{"compound": "Ta₅CrC₃Si₃", "space_group": "Cm, #8", "method": "PBEsol", "mean Cr-site bond distance (CN = 2) [Å]": 2.108}